Q: What does r2SCAN ΔSCF on r2SCAN+rVV10 geometries give for a surface Zn atom (bonded to H and 2 O; 0.3 Å above the adsorbate-free surface's top heavy atom) beside reacted SiH4 (split into SiH3 (on O) and H (on Zn)) on bare wurtzite ZnO(10-10) surface (areal coverage of 0.75 per square nanometer) (remark: its lab check passed, but had no case like this; other products may be lower)?
A: The core-level Zn 2p3/2 binding-energy shift (relative to the substrate's own line) is 0.54 eV, the initial-state part of the Zn 2p3/2 shift (relative to the substrate's own line) is 0.60 eV and the final-state (screening) part of the Zn 2p3/2 shift (relative to the substrate's own line) is -0.06 eV.